{"formula": "Se5S", "sg": "P2/c", "xc": "r²SCAN", "conduction-band effective mass [mₑ]": 0.40}
{"formula": "AuCuI2", "sg": "C2/m", "xc": "r2SCAN+rVV10", "conduction-band effective mass [mₑ]": 0.39}
{"formula": "BaCuSbSe3", "sg": "Cmcm", "xc": "r²SCAN", "conduction-band effective mass [mₑ]": 0.30}
{"formula": "alabandite (manganese(II) sulfide)", "xc": "r²SCAN", "conduction-band effective mass [mₑ]": 1.53}